DFT results

Task: estimate the r2SCAN meta-GGA result for Ca8Zn3Ag (space group P422) (remark: doubtful: the cell and its end members may not have kept one structure).
Answer: E_mix (ref. Ca2Ag and Ca2Zn, both I4/mcm) 1.275 meV atom⁻¹